Simulation summary

When CaGaAl [P4/nmm] is calculated with DFT (r2SCAN), the interband imaginary permittivity ε″ at 3 eV is 17 and the interband imaginary permittivity ε″ at 5 eV is 5.1.
We ran r²SCAN+rVV10 on C₃H₂AgN₃O₃ [P2₁/c] and found that its calculated E<sub>g</sub> is 2.53 eV.
When Zr<sub>2</sub>Cr<sub>3</sub>Mn [C2/m] is calculated with DFT (r2SCAN), the 44 component of the elastic stiffness tensor in Voigt notation is 62.1 GPa, the 55 component of the elastic stiffness tensor in Voigt notation is 69.1 GPa, the 66 component of the elastic stiffness tensor in Voigt notation is 58.6 GPa, the 15 component of the elastic stiffness tensor in Voigt notation is -9.7 GPa, the 25 component of the elastic stiffness tensor in Voigt notation is 7.5 GPa and the 35 component of the elastic stiffness tensor in Voigt notation is -19.3 GPa.
When Hf<sub>2</sub>TiNbC<sub>4</sub> [P2/m] is calculated with DFT (r2SCAN), the CIELAB lightness L* is 71, the a* value is -2, the colour coordinate b* is -1 and the CIELAB chroma C* is 2.
We ran DFT (r2SCAN) on Ag<sub>2</sub>AuAl [I4/mmm] and found that its average Bader volume of Ag is 17.0 Å^3, its average Bader volume of Au is 22.8 Å^3 and its average Bader volume of Al is 9.8 Å^3.
We ran DFT (r2SCAN) on AcIr<sub>3</sub>Ge<sub>2</sub> [P6/mmm] and found that its n(Ac 6d) per atom summed over filled states is 2.2, its Ac 6d-band center vs. E<sub>F</sub> (occupied states) is -3.66 eV, its n(Ac 5f) per atom summed over filled states is 0.5, its Ac 5f-band center vs. E<sub>F</sub> (occupied states) is -3.49 eV, its n(Ir 5d) per atom summed over filled states is 8.0 and its Ir 5d-band center vs. E<sub>F</sub> (occupied states) is -3.04 eV.
We ran r²SCAN+U on K<sub>3</sub>CdMn<sub>2</sub>F<sub>9</sub> [P-3m1] and found that its magnetic moment per atom is 0.00 μB per atom.
We ran r²SCAN shifted to the HSE06 gap on ZrV2Se4 [Cm] and found that its calculated absorption onset relative to the band gap is 0.22 eV, its energy at which direct absorption first reaches 10 per micrometre is 1.43 eV, its α<sub>dir</sub>(589 nm) is 25 per μm and its η<sub>max</sub> of an ideal 0.5 μm thick solar cell (direct transitions only) is 25.3 %.